Calculated properties

atomic Mo adsorbed on Mo(321) by rev-vdW-DF2 => net QTAIM charge on the adsorbate -0.13 e, adsorption-induced work function shift Δφ for a surface area of 1.11 nm² per adsorbate -0.10 eV, highest harmonic vibrational frequency of the adsorbate 211 cm⁻¹
RuO₃ on I-precovered Ru(0001) (5.9 I/nm²), surface cell area 1.02 nm² by rev-vdW-DF2 => net QTAIM charge on the adsorbate -0.99 e, work-function difference between the surface with and without the adsorbate 0.53 eV, highest harmonic vibrational frequency of the adsorbate 855 cm⁻¹